PBEsol on HSE06 geometries gives Sn on Hf's site next to Sn on Hf's site in monoclinic HfO2 in P21/c (charge -1, spin 1/2, about C1 symmetry, nucleus: Hf with 7 O at 2.06 to 2.24 Å, 4.0 Å from the atom with the most spin) (remark: this charge is never the stable one) an atomic spin population (Voronoi partitioning) of 0.009 electrons.